crystal & space group & case & theory & remark & substitutional energy [eV] \\
\hline
BeSe$_2$Zn & Pna2$_1$ & substitutional Cl impurity at the Se site (ClSe) (site 1 of 2), 1-in-16 replacement & r2SCAN+D3(BJ) & doubtful: it includes the strain energy of another functional's geometry & 1.7 \\
Ga$_2$MgN$_4$Sn & I$\bar{4}$2m & substitutional In impurity at the Sn site (InSn), 1-in-4 replacement & PET-OMat-S (machine-learned potential) & - & 1.2 \\
Al$_4$Ca & I4/mmm & substitutional Sc impurity at the Ca site (ScCa), 1-in-9 replacement & PET-OMat-S (machine-learned potential) & - & 0.7 \\
alpha-MoNiO$_4$ & - & substitutional Al impurity at the Ni site (AlNi) (site 1 of 2), 1-in-4 replacement & r2SCAN+rVV10 & - & -3.7 \\
BiO$_6$Sr$_3$ & R$\bar{3}$ & substitutional Sb impurity at the Bi site (SbBi) (site 2 of 2), 1-in-4 replacement & r2SCAN+D3(BJ) & - & -2.6 \\
MgPb$_3$Sn$_2$Te$_6$ & P$\bar{1}$ & substitutional S impurity at the Te site (STe) (next to 3 Pb and 3 Sn), 1-in-18 replacement & HSE06 hybrid DFT & - & 0.0 \\
HgPbK$_{2}$Cl$_{6}$ & No. 146 & Rb atom occupying a K lattice site (site 2 of 2), site fraction 1/6 & r2SCAN+rVV10 & doubtful: it includes the strain energy of another functional's geometry & -0.1 \\
BaTiO3 & C2221 & As substituting for O (site 5 of 5), 1 in 18 & r2SCAN+D3(BJ)-ATM & - & 7.6 \\
tetragonal BCr$_2$ & - & substitutional S impurity at the B site (SB), 1-in-8 replacement & r2SCAN meta-GGA & - & 1.3 \\
CsCl-type CoSi & - & substitutional vanadium impurity at the Co site, 1-in-16 replacement & r2SCAN+rVV10 & - & 0.0 \\
Cu2HfP2 & P-3m1 & Ta substituting for Hf, 1 in 6 & PET-OMat-S (machine-learned potential) & - & 1.8 \\
AlC$_3$Y$_3$ & Pmma & substitutional Cd impurity at the Al site (CdAl), 1-in-4 replacement & r2SCAN+SOC & doubtful: it includes the strain energy of another functional's geometry & 0.6 \\
AgCuSi$_2$Sr & I$\bar{4}$m2 & substitutional Zn impurity at the Si site (ZnSi), 1-in-10 replacement & HSE06 hybrid DFT & - & 0.5 \\
Nb5Se4 & I4/m & Y substituting for Nb (7-fold site), 1 in 15 & HSE06 hybrid DFT & doubtful: it includes the strain energy of another functional's geometry & -1.0 \\
chalcopyrite ZnSiAs2 & I-42d & Te substituting for As, 1 in 16 & DFT-LDA & doubtful: it includes the strain energy of another functional's geometry & 1.2 \\
InPd$_3$ & Pm$\bar{3}$m & substitutional Sb impurity at the In site (SbIn), 1-in-8 replacement & r2SCAN meta-GGA & - & 0.1 \\
Al$_2$Ga$_4$P$_3$Sb$_3$ & P3m1 & substitutional Pb impurity at the Ga site (PbGa) (site 2 of 4), 1-in-12 replacement & r2SCAN+SOC & doubtful & 1.9 \\
LiMn3S4F2 & P-3m1 & Ge substituting for Mn (next to 3 F and 3 S), 1 in 9 & HSE06 hybrid DFT & doubtful: it includes the strain energy of another functional's geometry & 2.0 \\
Au$_2$In & I4/mmm & substitutional Pd impurity at the Au site (PdAu), 1-in-18 replacement & r2SCAN meta-GGA & - & -0.5 \\
Ba$_3$BiNaO$_6$ & R$\bar{3}$c & substitutional F impurity at the O site (FO), 1-in-24 replacement & DFT (PBEsol) & - & -1.3 \\
D022 Al$_3$Nb & - & substitutional Pb impurity at the Nb site (PbNb), 1-in-9 replacement & r2SCAN meta-GGA & - & 5.5 \\
TiNb2Cu & P4mm & Mo substituting for Ti, 1 in 8 & BEEF-vdW & doubtful: it includes the strain energy of another functional's geometry & 0.3 \\
Fe$_3$La$_2$ & P$\bar{3}$m1 & substitutional Mo impurity at the Fe site (MoFe) (6-fold site), 1-in-18 replacement & r2SCAN meta-GGA & doubtful & 0.7 \\
CdSiP2 & I-42d & V substituting for Cd, 1 in 10 & DFT (PBEsol) & - & 1.0 \\